r2SCAN+rVV10 predicts that Au adatom on free-standing 1H-MoS2 monolayer with a MoS_3 vacancy cut from the upper face, one Mo removed with three of its S neighbours (landing site when arriving from above) (remark: this method missed its lab check) has an out-of-plane position relative to the sheet centre plane of 1.44 Å.
transition-state theory on rev-vdW-DF2//r2SCAN+rVV10 (no better than guessing on published processes) gives the initial uptake of bis(ethylcyclopentadienyl)ruthenium after the inhibitor (diethylamino)trimethylsilane (100 Pa; a layer with a one-molecule gap in each cell wherever it stays, which leaves SiOCH with none) on bare Cu(111) versus methylated amorphous SiO2 (a model of SiOCH), with 2.8 Si-CH3 and 1.4 OH per nm² (precursor at 10 Pa) (remark: this method missed its lab check on sticking probabilities; first steps on ideal surfaces, not a film's selectivity; one patch of a glass that a learned potential made; the limits are for a further step that takes 1 s or no time; the slab may have a lower form; this approach missed its lab check on selectivity; uptake on Cu(111) may be too high; uptake on SiOCH may be too high) a lower bound on the base-10 logarithm of the uptake rate on Cu(111) relative to SiOCH at 150 °C of 12.1, a lower bound on the base-10 logarithm of the uptake rate on Cu(111) relative to SiOCH at 250 °C of 11.2, a lower bound on the base-10 logarithm of the uptake rate on Cu(111) relative to SiOCH at 350 °C of 8.9, a log10(uptake rate on Cu(111) / uptake rate on SiOCH) at 150 °C, upper limit of 17.2, a log10(uptake rate on Cu(111) / uptake rate on SiOCH) at 250 °C, upper limit of 13.0 and a log10(uptake rate on Cu(111) / uptake rate on SiOCH) at 350 °C, upper limit of 10.4.
ωB97M-V//PBE0-D3(BJ) predicts that the gas-phase reaction As(NiPr2)3 → As(NHiPr)(NiPr2)2 + propene (remark: not checked against measurements) has a heat of reaction at 298 K (ΔH, negative if exothermic) of 46.7 kJ/mol, a ΔGr at 298 K and 1 bar of -16 kJ/mol, a ΔGr at 500 K and 1 bar of -59 kJ/mol and a ΔGr at 700 K and 1 bar of -100 kJ/mol.
ωB97X-D3(BJ) predicts that the transition state for conversion of TiF4 and CH3OH into Ti(CH3O)F3 and HF by homogeneous vapor-phase protonolysis (singlet-state reaction) has a Ti···F separation in the bond undergoing cleavage of 2.10 Å, a breaking-bond Ti-F MBO of 0.43, a H···O separation in the bond undergoing cleavage of 1.23 Å, a breaking-bond H-O MBO of 0.41, an incipient Ti–O bond distance of 1.92 Å and a MBO(Ti···O) for the bond being formed of 0.68.
B2GP-PLYP-D3(BJ)//ωB97X-D3(BJ) predicts that gaseous RuOI (name: iodooxoruthenium) (remark: the doublet is spin-contaminated, so the true gap may differ much; a ground state's spin is unsure) has a doublet–quartet electronic energy gap (ED − EQ) of 0.10 eV.
rev-vdW-DF2//r2SCAN+rVV10 gives the reaction Ru(tmm)(CO)3 → Ru(tmm)(CO)2* + CO* (Ru(tmm)(CO)3 = tricarbonyl(trimethylenemethane)ruthenium) at a full inhibitor layer of pyridine (bound by pyridine → C5H4N* + H*; 3.8 per nm²), less one molecule per cell, on bare C54-TiSi2(001) (1.57 nm² cell) (remark: not checked against measurements; the slab has a lower form) a reaction energy from the separated reactants to the adsorbed products of -0.08 eV.
rev-vdW-DF2//r2SCAN+rVV10 gives the reaction N-H* + MoF6 → N-MoF5* + HF on AlN(0001) with θ(NH2) = 0.75 and θ(NH3) = 0.25 per top-layer Al atom (1.00 nm² supercell) (remark: r2SCAN+rVV10 missed its lab check on barriers; a lower path may exist; a proton moves first, over the path's highest saddle; the polar slab has an unscreened field) a transition-state energy of a proton's move on adsorption (relative to the separated reactants) of 0.24 eV.
optB88-vdW//rev-vdW-DF2 gives c-[C(CH(CH3)2)CHCHC(CH3)(O)CHCH]* → c-[C(C(CH3)2)CHCHC(CH3)(O)CHCH]* + H* on Ru(10-11) (remark: not checked against measurements) a reaction energy relative to isolated adsorbed species, without coadsorbate interactions of -0.34 eV.
r2SCAN+SOC + Boltzmann transport with a constant mean free path predicts that BaRhGe3 (I4mm) (r2SCAN-relaxed structure) (remark: the same calculation in r2SCAN missed its lab check) has a Hall carrier concentration nH at 295 K (from the magnitude of the mean RH) of 14.8 ×10²² cm⁻³ and a Hall mobility μH at 295 K per nanometer of mean free path of 0.210 cm²/(V s).
RPBE//rev-vdW-DF2 gives *CH3CH(CH3)NCHCH3 → *CH3CH(CH3)NCCH3 + *H on the Ni/Si-terminated NiSi(111) facet an activation energy (Ea) relative to the adsorbed reactant state of 0.51 eV and a saddle-point energy with respect to the gaseous reactant of -0.23 eV.
r2SCAN-D4//ωB97X-D3(BJ) predicts that gaseous MoO(acac)⁻ (singlet, anion of: (acetylacetonato)oxomolybdenum) (remark: the triplet is spin-contaminated, so the true gap may differ much) has a S–T gap E_triplet − E_singlet (without ZPVE) of 0.01 eV.
DFT-r2SCAN gives a Zn atom (neighbours O at 1.88, 1.89 and 1.90 Å; nearest metal Ga at 2.91 Å; 2.22 Å from the defect) at an O vacancy (charge +2; the missing O was bonded to 2 In and 2 Zn; nearest metals Zn at 2.2 Å, Zn at 2.4 Å, In at 2.5 Å, In at 2.7 Å and Ga at 2.9 Å) in amorphous In-Ga-Zn oxide (In:Ga:Zn = 2:1:1) (remark: not checked against measurements; a learned potential made the glass; includes a lasting rearrangement of the glass; without the cell's charged background, about 0.2 eV higher per unit of positive charge; with the core hole its sign may differ) an initial-state zinc 1s core-electron binding energy minus its mean value in the film without defects of 0.68 eV and an initial-state Zn 1s core-level binding energy shift relative to the same atom in the defect-free structure of 0.81 eV.